DFT results

Task: estimate the r2SCAN with semicore states result for an O atom (bonded to 1 In and 2 Ga at 1.85 to 2.18 Å) in amorphous In-Ga oxide (In:Ga = 1:2) (defect-free, quenched sample 1) (remark: such values missed their lab check; a learned potential made the glass).
Answer: quadrupole coupling C_Q of ¹⁷O 4.94 MHz

Q: What does LAK on r2SCAN geometries give for an O atom (bonded to 2 In and 2 Zn; 3.76 Å from the defect) at an O vacancy (charge +2; the missing O was bonded to 2 In and 1 Zn; nearest metals In at 2.0 Å, In at 2.1 Å, Zn at 2.3 Å, Ga at 3.1 Å and Zn at 3.2 Å) in low-density amorphous InGaZnO₄ (5.24 g/cm³) (remark: such values missed their lab check; a learned potential made the glass; includes a lasting rearrangement of the glass)?
A: The quadrupole coupling C_Q of ¹⁷O is -2.22 MHz.

Q: What does LAK on r2SCAN geometries give for an O atom (bonded to 4 In; 2.53 Å from the defect) at an O vacancy (charge 0; the missing O was bonded to 4 In; nearest metals In at 2.0 Å, In at 2.0 Å, In at 2.4 Å, In at 2.7 Å and In at 4.0 Å) in amorphous In2O3 (remark: such values missed their lab check; a learned potential made the glass; it may ionize in a larger cell)?
A: The quadrupole coupling C_Q of ¹⁷O is 1.08 MHz.

Task: estimate the HSE06 on r2SCAN geometries result for an O atom (bonded to 3 In; to 3 In and 1 Zn without the defect; 1.38 Å from the defect) at interstitial H (charge -1; as a hydroxyl; nearest metals Zn at 2.4 Å, Ga at 2.5 Å, In at 2.6 Å, In at 2.7 Å and In at 2.8 Å) in amorphous In-Ga-Zn oxide (In:Ga:Zn = 5:1:3) (remark: such values missed their lab check; a learned potential made the glass; metals trap two of the electrons, and in HSE06 such forms are almost never as stable as charge +1).
Answer: quadrupole coupling C_Q of ¹⁷O -2.59 MHz

Task: estimate the LAK on r2SCAN geometries result for an O atom (bonded to 2 In and 1 Ga; 1.78 Å from the defect) at interstitial H (charge +1; as a hydroxyl; nearest metals Ga at 2.4 Å, In at 2.6 Å, In at 2.7 Å, In at 2.8 Å and In at 3.1 Å) in amorphous In-Ga-Zn oxide (In:Ga:Zn = 2:1:3) (remark: such values missed their lab check; a learned potential made the glass).
Answer: quadrupole coupling C_Q of ¹⁷O 3.77 MHz

Task: estimate the r2SCAN with semicore states result for an O atom (bonded to 1 In and 2 Ga at 1.83 to 2.16 Å) in amorphous indium-gallium oxide (2:1 In:Ga) (pristine, quenched model 2) (remark: such values missed their lab check; a learned potential made the glass).
Answer: quadrupole coupling C_Q of ¹⁷O 3.31 MHz

Task: estimate the r2SCAN with semicore states result for an O atom (bonded to 4 In at 2.14 to 2.21 Å) in amorphous In-Ga oxide (In:Ga = 3:1) (defect-free, quenched sample 2) (remark: such values missed their lab check; a learned potential made the glass; the sign means little, as η is near 1).
Answer: quadrupole coupling C_Q of ¹⁷O 2.13 MHz

Task: estimate the LAK on r2SCAN geometries result for an O atom (bonded to 1 In and 2 Ga at 1.86 to 2.19 Å) in amorphous indium-gallium oxide (1:1 In:Ga) (pristine, quenched model 1) (remark: such values missed their lab check; a learned potential made the glass).
Answer: quadrupole coupling C_Q of ¹⁷O 4.82 MHz